Simulation summary

the gas-phase protolysis MoOCl4 + CH3OH → MoO(CH3O)Cl3 + HCl by ωB97X-D3(BJ) => Mo-O distance (new bond in the first product) 1.82 Å, Mo-O Mayer bond order (new bond in the first product) 1.12, Hirshfeld charge on the Mo in the first product 0.86 e, H-Cl distance (new bond in the second product) 1.28 Å, H-Cl Mayer bond order (new bond in the second product) 0.99
Y3Tl5 (Cmcm), r2SCAN structure, axes b < a < c by LAK + Boltzmann transport with a constant mean free path (remark: not checked against measurements) => transverse orbital magnetoresistance Δρ/ρ (averaged over three axes, with field times mean free path at 100 T nm) 4.9 %, transverse orbital magnetoresistance Δρ/ρ (averaged over three axes, with field times mean free path at 1000 T nm) 79 %, longitudinal orbital magnetoresistance Δρ/ρ (averaged over three axes, with field times mean free path at 100 T nm) 2.1 %, longitudinal orbital magnetoresistance Δρ/ρ (averaged over three axes, with field times mean free path at 1000 T nm) 24 %
dissociation of adsorbed CH3CC into adsorbed CH2CC and H on the Al/Co-terminated CoAl(110) surface by r2SCAN+rVV10//rev-vdW-DF2 (remark: not checked against measurements; the slab's lower magnetic state isn't used) => reaction energy (each species adsorbed separately) 0.10 eV
amorphous InGaZnO4 (cooled at 270 K/ps), Zn atom (with a share of the trapped electrons; neighbours O at 1.89 and 1.94 Å; nearest metal Ga at 2.54 Å; 1.62 Å from the defect) at an O vacancy (charge 0; the missing O was bonded to 2 Ga and 1 Zn; nearest metals Zn at 1.6 Å, Ga at 1.8 Å, Ga at 1.8 Å, Zn at 3.2 Å and In at 3.4 Å) by DFT (r2SCAN) (remark: not checked against measurements; a learned potential made the glass; with the core hole its sign may differ) => initial-state Zn 1s binding-energy shift (relative to its element's mean in the defect-free film) 1.74 eV, initial-state Zn 1s binding-energy shift (relative to the same atom without the defect) 0.92 eV
Σ3 (11-1)‖(-1-15)[1-10] asymmetric tilt grain boundary in CsCl-type RhAl by LAK + Landauer transport (remark: the same calculation in r2SCAN missed its lab check on pure metals' clean boundaries; may not be converged) => specific resistance 4.28 fΩ m², mean electron reflection probability (incident from the (11-1) grain) 62.9 %, mean electron reflection probability (incident from the (-1-15) grain) 65.9 %, Landauer conductance per area 0.1504 ×10¹⁵ S/m²
gas-phase reaction of Ru(dmbd)(CO)2 with CH3CH2I yielding Ru(C2H5)(dmbd)I(CO)2 via oxidative addition, dmbd: 2,3-dimethylbutadiene by ωB97X-D3(BJ) => reaction entropy at 298 K and 1 bar -192.3 J/(mol K), zero-point contribution to the reaction enthalpy 6.7 kJ/mol
interstitial H in amorphous In-Ga-Zn oxide (In:Ga:Zn = 1:3:6), 154-atom sample no. 5, Fermi level at the conduction band minimum, against ½H2 by hybrid DFT (HSE06) (remark: a learned potential made the glass; the activation energy is too high, to judge by measurements) => lowest formation energy plus long-range migration barrier (charge +1) 0.46 eV
a 5-layer stack of BN in Ab Bc Ab Bc Ab stacking, sites lettered from the bottom, anions in capitals by HSE06 on r2SCAN+rVV10 geometries (remark: not checked against measurements) => valence band maximum relative to the vacuum above (at K) -6.621 eV, share of the valence band maximum on layer 1 from the bottom 47 %, share of the valence band maximum on layer 2 from the bottom 0.00 %, share of the valence band maximum on layer 3 from the bottom 5 %, share of the valence band maximum on layer 4 from the bottom 0.00 %, share of the valence band maximum on layer 5 from the bottom 47 %
the gas-phase dissociation BHCl⁻ → BCl⁻ + H by ωB97M-V//ωB97X-D3(BJ) (remark: not checked against measurements) => dissociation energy at 0 K 3.46 eV
amorphous phase of In-Ga-Zn-O with 2:1:1 cation stoichiometry, Zn atom (bonded to 4 O; 2.62 Å from the defect) at interstitial H (charge -1; as a hydroxyl; nearest metals In at 2.4 Å, In at 2.6 Å, Zn at 2.6 Å, In at 2.6 Å and In at 3.3 Å) by LAK on r2SCAN geometries (remark: such values missed their lab check; a learned potential made the glass; it may ionize in a larger cell; metals trap two of the electrons, and in HSE06 such forms are almost never as stable as charge +1; the sign means little, as η is near 1) => quadrupole coupling C_Q of ⁶⁷Zn -17.1 MHz
trifluoroacetylacetone (enol) adsorbed on β-Si3N4(0001) with 6.0 NH2 and 6.0 NH per nm², coverage 0.67 per nm², reacted: split into C5H4O2F3 (unbound) and H (on N), 1 O-H bond opened by r2SCAN+rVV10 (remark: not checked against measurements; other products may be lower) => reactive adsorption energy from the gas (negative if exothermic) -0.98 eV
In2O3 in the amorphous phase, In atom (neighbours O at 2.04, 2.10, 2.10 and 2.32 Å; nearest metal In at 3.16 Å; 1.62 Å from the defect) at an O vacancy holding one H (charge 0; as H on metal; the missing O was bonded to 3 In; nearest metals In at 1.6 Å, In at 2.1 Å, In at 2.4 Å, In at 3.1 Å and In at 3.8 Å) by DFT (r2SCAN) (remark: not checked against measurements; a learned potential made the glass; this method's Ga and In couplings were 30 to 70% too small in two measured radicals; the isotropic part lacks core polarization; this form is never the stable one in HSE06) => isotropic ¹¹⁵In hyperfine coupling 1273 MHz, principal ¹¹⁵In hyperfine value (smallest in size) 1222 MHz, principal ¹¹⁵In hyperfine value (middle in size) 1228 MHz, principal ¹¹⁵In hyperfine value (largest in size) 1368 MHz
Nb12O29 (C2/m, no. 12) by optB88-vdW//rev-vdW-DF2 (remark: not checked against measurements; has imaginary modes; open d shells are described poorly without a U) => harmonic free energy of formation at 200 °C (from solid Nb and O2 gas at 1 bar) -2.566 eV/atom, harmonic free energy of formation at 300 °C (from solid Nb and O2 gas at 1 bar) -2.502 eV/atom, harmonic free energy of formation at 400 °C (from solid Nb and O2 gas at 1 bar) -2.438 eV/atom
OH-covered amorphous SiO2 (4.1 nm⁻²), etch step (*O)3Si(OH) + HCl(g) + H2O(g) → (*O)3SiCl + H2O(g) + H2O(g) (HCl replacing OH, with H2O as the proton's relay), four-coordinate silicon site, initial bond distances to oxygen 1.59, 1.61, 1.64 and 1.65 Å, 1.45 nm² cell by r2SCAN+rVV10 (remark: one patch of a glass that a learned potential made; one site of one small amorphous model; the surface is metastable, as it has a lower form) => zero-point correction to the reaction energy (from the separated reactants to the separated products) 0.03 eV
a free-standing (101) film of 5 cation layers cut from tetragonal (P42/nmc) HfO2, indexed on a 3.6 × 3.6 × 5.2 Å cell, with 1 HF taken up on each face per 45 Å² cell by PBEsol on r2SCAN+rVV10 geometries (remark: not checked against measurements; sensitive to the arrangement of H) => magnitude of the difference between its faces' vacuum levels 0.00 eV
the gas-phase oxidative addition Ru(CH2CHCHCH2)(CO)2 + SiH2Cl2 → Ru(CH2CHCHCH2)(SiH2Cl)Cl(CO)2 by transition-state theory with Eckart tunneling on ωB97M-V//ωB97X-D3(BJ) (remark: this method missed its lab check on rates; overstated, as the saddle lies below the reactants; may be far slower at low pressure) => log10 of the reaction probability per collision (100 °C, high-pressure limit) -4.9, log10 of the reaction probability per collision (200 °C, high-pressure limit) -5.3, log10 of the reaction probability per collision (300 °C, high-pressure limit) -5.5, log10 of the reaction probability per collision (400 °C, high-pressure limit) -5.7
gaseous As(vinyl)2⁺, singlet, cation of: divinylarsenic by ωB97X-D3(BJ) => As-C distance (center to ligand) 1.863 Å, C-As-C angle 102 degrees
thermal ALD, film: Mo3Si, starting surface: Mo3Si(110), Si-terminated, pulse sequence: Mo(PF3)6, SiH3Cl, doses: 10 Pa for 2 s then 100 Pa for 10 s, with 5 s purges by a mean-field microkinetic model on RPBE//rev-vdW-DF2 (worse than guessing on published processes) (remark: this model missed its lab check; no growth of Mo3Si; that may be false, as this functional puts deposition too far uphill) => net Mo growth per cycle (400 °C) 0.00 atoms/nm², net Si growth per cycle (400 °C) 0.00 atoms/nm²
self-supporting (112)-cut sheet of tetragonal anatase (I41/amd) TiO2 made up of 6 layers of cations, surface loading of 3 HF for every 29 Å² of each face by r2SCAN+rVV10 (remark: not checked against measurements; some molecules are loosely bound and turn easily; sensitive to the arrangement of H; the k-mesh can miss a band edge) => electron affinity (from the bulk band edge, mean of both faces) 5.55 eV
Sr3Hf2O7 member of the Ruddlesden-Popper homologous series, (001) film at +2% biaxial strain, space group Cmc21, the ideal Ruddlesden-Popper cell's axes a ≤ b, single domain at 0 K and fixed strain by DFT (LDA) (remark: not checked against measurements) => mean static permittivity 27.8, static permittivity normal to the film 15.9, static permittivity along a 33.8, static permittivity along b 33.8, static permittivity along c 15.9
an adlayer of CN on Si-terminated hexagonal MoSi2(10-11), 1.07 nm² cell by RPBE//rev-vdW-DF2 (remark: not checked against measurements; the surface itself rearranges; at best metastable in rev-vdW-DF2; may be far too high, as forms that rebuild the surface were set aside) => mean formation energy per adsorbate (13.1 per nm², against CH4(g), NH3(g) and H2(g)) 3.23 eV, mean formation energy per adsorbate (15.0 per nm², against CH4(g), NH3(g) and H2(g)) 3.66 eV
single Mo adatom on 1 ML pseudomorphic Co/Ru(0001) by RPBE (remark: not checked against measurements; the adatom is metastable, as it's lower once it enters or rearranges the surface; it may sink or react before it hops; it's partly embedded in the top layer; the program warned about an electronic state; the added element's arrangement is assumed) => hopping diffusion barrier in the easiest direction 0.591 eV
AlN(0001), with NH2 on three in four of the top Al atoms and NH3 on the rest, reaction N-H* + HfCl4 → N-HfCl3* + HCl, 1.00 nm² cell, gas at 10 Pa by transition-state theory on rev-vdW-DF2//r2SCAN+rVV10 (remark: this method missed its lab check on sticking probabilities; the polar slab has an unscreened field) => Arrhenius activation energy of the reaction from the adsorbed state (250 °C) 0.80 eV, log10 of the rate constant of the reaction from the adsorbed state in s⁻¹ (250 °C) 5.6, log10 of the reverse rate constant in s⁻¹ (250 °C) 6.0, log10 of the reaction probability per collision (250 °C) -1.6
bare Ge(100), with buckled dimers (p(2×2)), C atom (bonded to 2 C and O) of intact adsorbed acetylacetone (enol), coverage 0.78 per nm² by r2SCAN ΔSCF on r2SCAN+rVV10 geometries (remark: not checked against measurements; less sure, as electrons probably drifted into a level that the hole pulls down) => core-level C 1s binding-energy shift (relative to C bonded to O and 2 C in gaseous Hacac, 1.25, 1.43 and 1.50 Å from its heavy neighbours) -2.52 eV, final-state (screening) part of the C 1s shift (relative to C bonded to O and 2 C in gaseous Hacac, 1.25, 1.43 and 1.50 Å from its heavy neighbours) -2.27 eV
polar orthorhombic Hf0.5Zr0.5O2 (space group 29) with a cation-site Ce fraction of 25%, zero stress, one Hf12Zr12Ce8O64 special quasirandom structure (SQS) by r2SCAN+rVV10 => effective coordination number of O 3.3, mean bond length of O 2.171 Å
amorphous phase of In-Ga-Zn-O with 5:1:6 cation stoichiometry, O vacancy (charge +1; the missing O was bonded to 1 In, 1 Ga and 2 Zn; nearest metals Ga at 1.6 Å, In at 2.1 Å, Zn at 2.2 Å, Zn at 2.9 Å and Zn at 2.9 Å) by LAK on r2SCAN geometries (remark: not checked against measurements; a learned potential made the glass; it may ionize in a larger cell; this form is never the stable one in HSE06) => standard deviation of the whole ESR pattern from In, Ga and H hyperfine splittings 134.2 mT, standard deviation of the whole ESR pattern from In, Ga and H hyperfine splittings (without the nucleus that adds most) 31.5 mT, participation ratio of the spin (as a share of a cell of about 160 atoms) 0.062
beta-Ga2O3 (C2/m), C on O's site, charge +1, spin 1/2, on the O site with 3 Ga at a mean 1.87 Å, about Cs symmetry, nucleus: O with 1 C at 1.45 Å and 2 Ga at 1.99 to 2.00 Å, 1.45 Å from the atom with the most spin by hybrid DFT (HSE06) (remark: this charge is never the stable one) => net p spin on the atom (in its PAW sphere) 0.043 electrons
the reaction SiI3N(CH3)2* → SiI2N(CH3)2* + I* on Si-terminated C54-TiSi2(111) by rev-vdW-DF2 (remark: not checked against measurements) => reaction energy (each species adsorbed separately) -1.31 eV
gas-phase dissociative electron attachment e⁻ + TiCl3(NHMe) → TiCl3⁻ + NHMe by CCSD(T)//ωB97X-D3(BJ) (remark: not checked against measurements; a large triples correction) => thermochemical threshold energy at 0 K 1.54 eV
amorphous In-Ga-Zn oxide (In:Ga:Zn = 1:4:1), O atom (neighbours Ga at 1.83 Å (which has 4 O), Ga at 1.83 Å (4 O), Zn at 1.90 Å (4 O)), defect-free, quenched sample 1 by HSE06 ΔSCF on r2SCAN geometries (remark: not checked against measurements; a learned potential made the glass) => core-level O 1s binding-energy shift (relative to its element's mean in the defect-free film) 0.40 eV
tetragonal HfO2:La,Nb (P42/nmc, 6.25% La and 6.25% Nb relative to all cations), zero stress, one Hf28La2Nb2O64 special quasirandom structure (SQS) by r2SCAN+rVV10 (remark: the tetragonal cell is distorted, and is tetragonal only on average) => effective coordination number of La 7.7, mean bond length of La 2.411 Å, effective coordination number of Hf 6.6, mean bond length of Hf 2.137 Å, effective coordination number of Nb 4.5, mean bond length of Nb 1.920 Å
CuAl2 (I4/mcm, no. 140), Cu interstitial, interstitial void site, not a split interstitial, lowest-energy configuration found by DFT (r2SCAN) => relaxation volume (96-site supercell) 17.0 Å³